Formula  Space group  System  Functional  Remark  E_form [eV]
cubic AgIrZrSc  No. 216  neutral V_Ag center, 32-atom cell, from the pure elements  PET-OMAD-S (machine-learned potential)  -  0.40
tetragonal Ru9MoNb2  No. 123  neutral V_Mo center, 48-atom cell, from the pure elements  PET-OMAD-S (machine-learned potential)  -  3.95
tetragonal BaHAt  No. 129  neutral V_H center, 24-atom cell, from the pure elements  MS1  -  1.17
InAl7P3As5  Cm  neutral P vacancy (next to 2 Al and 2 In), 48-atom cell, from the pure elements  GGA-PBEsol  -  2.99
orthorhombic WCl3Br  No. 71  neutral Cl_Br center, 30-atom cell, from the pure elements  rev-vdW-DF2  -  -0.29
rhombohedral AuPd2RhBa6  No. 146  neutral V_Pd center (next to 6 Ba and 1 Rh), 30-atom cell, from the pure elements  PET-OMAD-S (machine-learned potential)  -  0.62
CaCr2B6  Immm  neutral B vacancy (site 2 of 2), 27-atom cell, from the pure elements  SevenNet-0 (machine-learned potential)  -  1.98
trigonal InAuNi2Sb  No. 156  neutral V_Sb center, 45-atom cell, from the pure elements  HSE  doubtful: it includes the strain energy of another functional's geometry  2.69